Computed values

Na as an interstitial at the interface of SiO2 on Si0.75Ge0.25(001), 1.66×10¹⁴ per cm² by HSE06 hybrid DFT (remark: includes band bending; a lone dopant may differ; an idealized interface; this method failed its lab check) => potential step from the dopant (rise of SiO2's bands against Si0.75Ge0.25's) -2.29 eV
interstitial Cu at the interface between SiO2 and Si(001), modelled as graded, 1.69×10¹⁴/cm² by r2SCAN meta-GGA (remark: includes band bending; an idealized interface; this method failed its lab check) => potential step from the dopant (rise of SiO2's bands against Si's) -0.32 eV
substitutional B on the Si site at the CaF2/Si(111) interface, 1.95×10¹⁴/cm² by HSE06 hybrid DFT (remark: includes band bending; an idealized interface; this method failed its lab check) => potential step from the dopant (rise of CaF2's bands against Si's) 0.35 eV
interstitial H at the interface between SiO2 and Si(111), modelled as graded, 1.95×10¹⁴/cm² by HSE06 hybrid DFT (remark: another sort of site lies lower; includes band bending; an idealized interface; this method failed its lab check) => potential step from the dopant (rise of SiO2's bands against Si's) -0.53 eV
substitutional In on the Ge site at the GeO2/Ge(001) interface, 1.55×10¹⁴/cm² by HSE06 hybrid DFT (remark: a nearly equal site gives another shift; includes band bending; a lone dopant may differ; an idealized interface; this method failed its lab check) => potential step from the dopant (rise of GeO2's bands against Ge's) 0.10 eV
Ga_Si at the graded SiO2/Si(110) interface, 0.8×10¹⁴/cm² by r2SCAN meta-GGA (remark: includes band bending; an idealized interface; this method failed its lab check) => potential step from the dopant (rise of SiO2's bands against Si's) 0.21 eV
La segregated at the SiO2/Si(111) interface on the Si site, abrupt interface model, 1.95×10¹⁴/cm² by HSE06 hybrid DFT (remark: includes band bending; a lone dopant may differ; an idealized interface; this method failed its lab check) => potential step from the dopant (rise of SiO2's bands against Si's) 0.30 eV
Al in place of Si at the interface of SiO2 on Si(001), abrupt model, 1.69×10¹⁴ per cm² by r2SCAN meta-GGA (remark: includes band bending; an idealized interface; this method failed its lab check) => potential step from the dopant (rise of SiO2's bands against Si's) 0.62 eV